First-principles data

| compound | symmetry | system | theory | result | measured |
|---|---|---|---|---|---|
| AlAs | - | - | DFT (LDA) | ρ 3.761 g cm⁻³; mean NN distance 2.445 angstrom; a 5.646 angstrom; average distance from the As site to its 4 nearest neighbors 2.445 angstrom | density 3.76 g/cm³ (zincblende, calculated from lattice parameter), a = 5.66 Å (cubic, single crystal, 300 K) |
| AlN | - | - | DFT (PBEsol) | ρ 3.255 g cm⁻³; mean NN distance 1.891 angstrom; a 3.113 angstrom; c lattice constant 4.983 angstrom; average distance from the Al site to its 4 nearest neighbors 1.894 angstrom | density 3.2 g/cm³ (theoretical density), a = 3.112, c = 4.982 Å (wurtzite) |
| Cr4AlAuS8 | F-43m | AFM stacking of FM (001) layers | DFT (PBE) | ρ 4.481 g cm⁻³; mean NN distance 2.342 angstrom | - |
| γ-Fe2SiO4 | Fd-3m | - | DFT (PBE) | ρ 4.808 g cm⁻³; mean NN distance 1.798 angstrom; a 8.257 angstrom; average distance from the Fe site to its 6 nearest neighbors 2.140 angstrom | density 4.849 g/cm³ (γ (spinel), 296 K, X-ray diffraction), a = 8.234 Å (ringwoodite (spinel), synthetic) |